{"formula": "BPd₂", "sg": "P3̄m1", "xc": "r2SCAN meta-GGA", "crystallographic density D_x [g/cm3]": 9.68, "cohesive energy E_c [eV atom⁻¹]": 4.98, "density of states at the Fermi level [per eV per atom]": 0.296, "expt.": "BPd2 (anti-CaCl2 type, Pnnm): density 9.93 g/cm³ (calculated from lattice constants, X-ray)"}
{"formula": "Sc6Rh2Al", "sg": "Immm", "case": "(101) surface", "xc": "r2SCAN meta-GGA", "work function [eV]": 3.6}
{"formula": "Ag₂GeSeTe₃Zn", "sg": "Cm", "xc": "HSE06 hybrid DFT", "calculated min. direct gap [eV]": 0.42}
{"formula": "La5Sb4I", "sg": "Immm", "case": "(010) surface", "xc": "r2SCAN+rVV10", "work function [eV]": 3.1}
{"formula": "AgCuHgGeTe4", "sg": "I-4", "xc": "the study of doping limits (r2SCAN, against HSE06's band edges)", "n-type dopability limit below the conduction-band minimum (CBM) [eV]": -0.168, "p-type Fermi-level pinning energy above the valence-band maximum [eV]": 0.06}
{"formula": "Ge₂Te₂Zr₅", "sg": "Cmce", "case": "(100) face", "xc": "r2SCAN+rVV10", "surface energy [J/m²]": 0.7}
{"formula": "Ag₂C₃Se₃", "sg": "P1̄", "case": "(111) face", "xc": "r2SCAN meta-GGA", "work function [eV]": 5.2}
{"formula": "DyFeSi", "sg": "P4/nmm", "xc": "r2SCAN meta-GGA", "crystallographic density D_x [g/cm3]": 7.58, "energy relative to competing phases [meV atom⁻¹]": 49, "density of states at the Fermi level [per eV per atom]": 0.81}
{"formula": "O₇Sr₃Zr₂", "sg": "I4/mmm", "xc": "r2SCAN+U ΔSCF, scaled to measurement", "estimated lowest 4f→5d absorption energy of Ce³⁺ [eV]": 3.30}
{"formula": "Ga₇La₃Pd₄", "sg": "C2/m", "case": "(100) face", "xc": "r2SCAN meta-GGA", "work function [eV]": 3.2}
{"formula": "Bi4Sb2Se3", "sg": "P-3m1", "xc": "HSE06+D3", "heat of formation [eV atom⁻¹]": -0.2}
{"formula": "As₁₆In₈Mg₄RuSn₃", "sg": "I4̄m2", "xc": "HSEsol", "atomic volume [Å^3/atom]": 27}
{"formula": "Ga₄GdNi", "sg": "Cmcm", "xc": "r2SCAN meta-GGA", "max. atomic moment [Bohr magnetons]": 7.07, "net magnetization [T]": 0.00, "abs(P(E_F)) [%]": 0.00, "magnetic energy difference ΔE = E_other − E_FM (lowest-energy other order) [meV per magnetic atom]": -11}
{"formula": "C₂NbTi", "sg": "R3̄m", "case": "Cr as a dilute alloying solute", "xc": "r2SCAN meta-GGA", "solution enthalpy ΔH_sol of chromium [eV]": 0.37, "chromium solution energy E_sol at saturation [eV]": 0.37, "misfit volume of Cr [Å3]": -3.5}
{"formula": "AlO₆Sc₃", "sg": "R3̄", "xc": "G0W0@r2SCAN", "calculated G₀W₀ gap [eV]": 7.27}
{"formula": "AcTe3", "sg": "Cmcm", "case": "(010) surface", "xc": "rev-vdW-DF2", "work function [eV]": 5.4}